PET-OMAD-S (machine-learned potential) gives Al$_8$Cu$_4$AgIr$_3$ (Cm, #8) a lowest optical phonon frequency at Γ (imaginary shown as negative) of 41.60 1/cm.
MACE-MPA-0 (machine-learned potential) predicts that ordered Ba$_{0.5}$Sr$_{0.5}$ZnGe (P$\bar{6}$m2, #187) has a lowest optical phonon frequency at Γ (imaginary shown as negative) of 60.62 1/cm.
PBE+D3(BJ) gives zirconium disulfide (P$\bar{3}$m1, #164) a lowest optical phonon frequency at Γ (imaginary shown as negative) of 157.2 1/cm.
SevenNet-l3i5 (machine-learned potential) gives TiGeC2 (P3m1) a lowest optical phonon frequency at Γ (imaginary shown as negative) of 125.1 1/cm.
Stillinger-Weber (force field) gives Zn$_2$Cd$_4$S$_3$Se$_3$ (P3m1, #156) a lowest optical phonon frequency at Γ (imaginary shown as negative) of 39.28 1/cm.
vdW-DF-cx predicts that InGaSe2 (R3m) has a lowest optical phonon frequency at Γ (imaginary shown as negative) of 46.49 1/cm.
PET-MAD-S 1.6 (machine-learned potential) predicts that strontium titanate (Pm$\bar{3}$m, #221) (at the lattice parameters of SrZrO$_3$) has a lowest optical phonon frequency at Γ (imaginary shown as negative) of -364.6 1/cm.
GGA-PBEsol gives calcium sulfate (F$\bar{4}$3m, #216) a lowest optical phonon frequency at Γ (imaginary shown as negative) of -32.08 1/cm.
GGA-PBE predicts that ZrTiO4 (Cmmm) (+1.5% uniaxial strain along [001]) has a lowest optical phonon frequency at Γ (imaginary shown as negative) of -234.3 1/cm.
PET-OMAD-S (machine-learned potential) predicts that Mo$_3$NbN$_4$ (P$\bar{3}$m1, #164) has a lowest optical phonon frequency at Γ (imaginary shown as negative) of 130.0 1/cm.
PET-OMat-S (machine-learned potential) predicts that LaSbTi$_2$O$_6$ (R3, #146) has a lowest optical phonon frequency at Γ (imaginary shown as negative) of 76.47 1/cm.
MACE-MPA-0 (machine-learned potential) predicts that Na3Cu3P2 (Pmmm) has a lowest optical phonon frequency at Γ (imaginary shown as negative) of -108.4 1/cm.
PET-OMat-S (machine-learned potential) gives PbHgSeTe (R3m) a lowest optical phonon frequency at Γ (imaginary shown as negative) of 34.12 1/cm.
PET-OMAD-S (machine-learned potential) gives bismuth monotelluride (Fm$\bar{3}$m, #225) (+1.5% isotropic strain within the (110) plane) a lowest optical phonon frequency at Γ (imaginary shown as negative) of 97.24 1/cm.
AM05 gives 2H-silicon carbide (P6$_3$mc, #186) a lowest optical phonon frequency at Γ (imaginary shown as negative) of 253.0 1/cm.
PET-OMat-S (machine-learned potential) predicts that Be2Cd3S4Te (I-4m2) has a lowest optical phonon frequency at Γ (imaginary shown as negative) of 25.52 1/cm.